Calculated properties

Task: estimate the PW91 result for a sheet of CrBr3.
Answer: conduction band minimum below the vacuum level 4.88 eV

Task: estimate the PBE result for RuCu (space group R-3m).
Answer: DOS within ~0.4 eV of EF 1.075 states/eV per atom

Task: estimate the RPBE result for a neutral Cu-on-P antisite in Cu3P (space group P-3c1) (periodic cell with 24 atoms).
Answer: DOS within ~0.4 eV of EF 0.247 states/eV per atom

Task: estimate the r²SCAN result for ordered Mg0.25Zn0.75O (space group Pm-3m).
Answer: volume per atom 9.6 Å³ per atom

Q: What does HSE06 give for a sheet of CuCl (space group P4_2/ncm) (3 ML)?
A: The IP is 6.80 eV.

Task: estimate the LDA result for a (11-20) slab of rhombohedral NaNbO3 (space group R3c) (10.8 Å thick layer).
Answer: IP 6.87 eV

Task: estimate the rVV10 result for a sheet of ordered InSe0.5S0.5 (space group R3m) (4 ML) (remark: doubtful).
Answer: IP 5.59 eV

Q: What does optB88-vdW give for TiAl2GaO6 (space group R3)?
A: The DOS within ~0.4 eV of EF is 0.324 states/eV per atom, the spin polarisation in the vicinity of the Fermi level is 98.37 % and the maximum site-projected spin moment is 0.865 Bohr magnetons.

Q: What does HSE03 give for ScGa2N3 (space group Cmc2_1)?
A: The calculated bandgap is 4.09 eV.

Task: estimate the r²SCAN result for a (11-20) slab of ordered HgS0.5Se0.5 (space group P3m1) (4.2 Å thick layer).
Answer: surface energy σ 0.15 J m-2

Q: What does PBE give for the (001) surface of Ta2VC3 (space group Immm) (4.7 Å film)?
A: The surface energy σ is 3.56 J m-2.

Task: estimate the r²SCAN result for a (11-20) slab of ordered GaP0.8As0.2 (space group R3m) (7.9 Å thick layer) (remark: doubtful: it includes the strain energy of another functional's geometry).
Answer: surface energy σ 0.84 J m-2

Task: estimate the PBE result for ordered Ge2.5Sn0.5N4 (space group Pm).
Answer: calculated widest DOS gap near the Fermi level EF 1.295 eV and calculated energy of the lowest unoccupied state relative to the highest occupied state 1.295 eV

Task: estimate the WC result for a (101) film of TiH2 (~8 Å thick, outermost H replaced by Cl).
Answer: DOS within ~0.2 eV of EF 0.423 states/eV per atom

Q: What does MACE-MPA-0 (machine-learned potential) give for CoNi3HfZrSi4 (space group P2)?
A: The formation energy per atom is -0.79 eV atom⁻¹.

Task: estimate the PET-OMat-S (machine-learned potential) result for ordered NiGe0.5Si0.5 (space group Pmc2_1) (remark: without LO-TO splitting).
Answer: maximum zone-center phonon frequency (no LO-TO splitting) 362 1/cm